TASK run on an O vacancy with added F near the interface of amorphous Al2O3 on amorphous SiO2, 0.6 Å into the amorphous Al2O3 from interface 1 (remark: one site in one model; a metastable level in HSE06; includes a wider rearrangement of the stack; the same calculation in HSE06 missed its lab check) finished: transition level above valence band of amorphous Al2O3 (0/-1) = 3.54 eV